PBEsol gives orthorhombic Au3AsS4 in #31 (remark: doubtful: the gap is so narrow that the bands may be inverted) a mh* (harmonic average over directions) of 0.315 m₀.
LDA predicts that rhombohedral BiInNa2I6 in #146 ((0001) plane strained biaxially by +0.5%) has a mh* (harmonic average over directions) of 0.515 m₀.
mBEEF gives tetragonal SrCs2F4 in #139 (remark: doubtful) a mh* (harmonic average over directions) of 6.834 m₀.
PBEsol gives hexagonal GaInS3 in #169 ((0001) plane strained biaxially by -2%) (remark: doubtful: two programs disagree under PBEsol) a mh* (harmonic average over directions) of 5.345 m₀.
PBEsol gives spinel Cr2CdS4 in #227 (remark: doubtful: the gap is so narrow that the bands may be inverted) a mh* (harmonic average over directions) of 1.606 m₀.
r2SCAN+D3(BJ)+SOC predicts that orthorhombic CCl3F in #62 (remark: doubtful) has a mh* (harmonic average over directions) of 4.421 m₀.
r²SCAN gives monoclinic HgPbCaO2Cl2 in #8 (remark: doubtful) a mh* (harmonic average over directions) of 1.740 m₀.
GFN1-xTB (tight binding) gives hexagonal BP in #194 ((0001) plane strained biaxially by -1.5%) a mh* (harmonic average over directions) of 0.481 m₀, an E(ε) − E(0) of 13.42 meV atom⁻¹ and a mean biaxial stress (tension positive) of -8.811 GPa.
SOGGA gives monoclinic C6H3Cl2NO2 in #11 (at a pressure of 4 GPa) a mh* (harmonic average over directions) of 3.334 m₀.
TASK predicts that triclinic C4H10N4Se2 in #2 (at a pressure of 4 GPa) has a mh* (harmonic average over directions) of 1.642 m₀.
r²SCAN predicts that tetragonal SnInAuTe4 in #82 has a mh* (harmonic average over directions) of 0.140 m₀.
PBEsol predicts that hexagonal CdKGeO3F in #187 (remark: doubtful) has a mh* (harmonic average over directions) of 3.220 m₀.
BLYP predicts that cubic Y2Si2O7 in #227 has a mh* (harmonic average over directions) of 1.562 m₀.
TASK gives rhombohedral Al2MgGeO6 in #148 a mh* (harmonic average over directions) of 2.422 m₀ and a median optical transition energy of 15.36 eV.
r²SCAN predicts that monoclinic Zn2MgCl6 in #12 (ε_biax = -2.25% in the (001) plane, all other strains zero) (remark: doubtful) has a mh* (harmonic average over directions) of 1.103 m₀.
GAM gives cubic Xe in #225 (at a pressure of 2 GPa) a mh* (harmonic average over directions) of 1.024 m₀.